Q: What does PBEsol give for Sn2Rh3CoSc2 (No. 69)?
A: The E_form is -0.7 eV/atom.

Q: What does PET-OMat-S (machine-learned potential) give for Ga4In4Mg (No. 139) (remark: doubtful: it relaxed to a cell whose proportions differ from the given one's by over 8%)?
A: The E_form is 0.0 eV/atom.

Q: What does vdW-DF2 give for Ga5AgMg4 (No. 123) (remark: doubtful: it includes the strain energy of another functional's geometry)?
A: The E_form is 0.0 eV/atom.

Q: What does r2SCAN give for MoW3Cr9 (R3m)?
A: The E_form is 0.3 eV/atom.

Task: estimate the rVV10 result for a free-standing 2D crystal of Pt3V2Se5Te5 (No. 8) (1 ML).
Answer: E_form -0.2 eV/atom

Q: What does MACE-MPA-0+D3(BJ) (machine-learned potential) give for a free-standing 2D crystal of Sn3ZrS7Se (No. 6) (1 ML)?
A: The E_form is -0.7 eV/atom.

Task: estimate the SOGGA result for Co4PdNi (P3m1) (remark: doubtful: it includes the strain energy of another functional's geometry).
Answer: E_form 0.1 eV/atom

Task: estimate the HSE06 result for Nb3AgO8 (No. 8).
Answer: E_form -2.4 eV/atom